Simulation summary

compound  space group  system  theory  remark  result
WVO4  No. 4  -  SCAN  doubtful: it includes the strain energy of another functional's geometry  formation energy per atom -2.36 eV per atom
(10-10)-oriented VMoC2 surface  No. 166  3.5 Å film  vdW-DF-cx  -  D(E) averaged from about 0.2 eV below to about 0.2 eV above EF 0.746 states/eV per atom